Calculated properties

compound; space group; case; theory; remark; isotropic component of the tin-119 hyperfine tensor [MHz]; axial component b of the tin-119 hyperfine tensor (A∥ = A_iso + 2b) [MHz]
rutile SnO2; P42/mnm; vacancy of Sn, charge -2, spin 1, about Ci symmetry, nucleus: Sn with 6 O at 1.93 to 2.12 Å, 2.1 Å from the atom with the most spin, mean of 2 alike; r²SCAN on HSE06 geometries; "this charge is never the stable one; the isotropic part lacks core polarization"; 89.5; 3.14